First-principles data

When Ba on Hf's site next to S on O's site in monoclinic HfO2 in P21/c is calculated with DFT (r2SCAN) (remark: Ba_Hf–S_O(+4) may not be converged), the metastable ε(4+/3+) − Ev is 1.38 eV.